Simulation summary

With PBEsol, we obtain for Au7Ni (space group I4/mmm, #139) a stiffness matrix element C33 of 203.9 GPa, a stiffness matrix element C44 of 45.17 GPa, a Poisson's ratio (Hill) of 0.422, an aggregate compressional wave velocity VP of 3.452 km s⁻¹, a transverse sound velocity vt of the polycrystalline aggregate of 1.269 km s⁻¹ and a Debye temperature ΘD from the average sound velocity of 169.5 K.